First-principles data

Crystal & Space group & Case & Method & Remark & Result \\
\hline
SrPdBi$_2$O$_6$ & No. 146 & - & r2SCAN meta-GGA & - & ΔE$_f$ -1.36 eV per atom \\
SnPb$_3$F$_4$Br$_4$ & No. 8 & +1.6% [010] uniaxial strain & r2SCAN+rVV10 & doubtful: the cells may differ in a second way, such as a distortion that only some of them made, so their differences needn't come from the stated change & average volume per atom 26.5 Å³/atom \\